formula, symmetry, system, theory, result
MgAg2TiS4, I-4, "(100) surface, 8.5 Å film", HSE06 hybrid DFT, VBM depth below vacuum 6.49 eV
CoPt, R3m, "cobalt-site nickel (site 3 of 4), 25% Ni", PBEsol+DMFT, max. long-lived d moment (PM state) 1.457 μB; max. instantaneous d moment 1.834 μB
NbWRu2Co4, P4mm, -, r2SCAN meta-GGA, average DOS within approximately ±0.4 eV of the Fermi level 0.797 states/eV per atom
Sc2InN3, Pmmn, "(010) slab, 4.5 Å film", HSE06 hybrid DFT, VBM depth below vacuum 4.29 eV